formula & method & remark & calculated insulator band gap [eV] \\
\hline
amorphous Si₀.₉Al₀.₁N₁.₃/Ga₂AsSb gate stack & dielectric-dependent PBE0 & a learned potential made the glass; this method failed its lab check & 4.741 \\
amorphous Ca₀.₅Ti₀.₅O₁.₀₉N₀.₂₇/4H-SiC gate stack & dielectric-dependent PBE0 & a learned potential made the glass & 4.579 \\